Calculated properties

r2SCAN+U run on SrInMoF6 in P-31c finished: fluorine electric field gradient (V_zz) = 7.00 ×10²¹ V/m², F quadrupolar asymmetry parameter η_Q = 0.28
r2SCAN meta-GGA run on NbMnPd6 in P4/mmm finished: niobium electric field gradient (V_zz) = -0.80 ×10²¹ V/m², Nb quadrupolar asymmetry parameter η_Q = 0.00, abs(C_Q) for Nb = 6.22 MHz, highest-frequency Nb NQR line = 1.04 MHz, manganese electric field gradient (V_zz) = 0.79 ×10²¹ V/m², Mn quadrupolar asymmetry parameter η_Q = 0.00
r2SCAN+rVV10 run on AgBiSe2 in Fdd2 finished: selenium electric field gradient (V_zz) = 14.8 ×10²¹ V/m², Se quadrupolar asymmetry parameter η_Q = 0.82
r2SCAN meta-GGA run on La2Pd3Al9 in Cmcm finished: lanthanum electric field gradient (V_zz) = 0.67 ×10²¹ V/m², La quadrupolar asymmetry parameter η_Q = 0.36, abs(C_Q) for La = 3.35 MHz, highest-frequency La NQR line = 0.708 MHz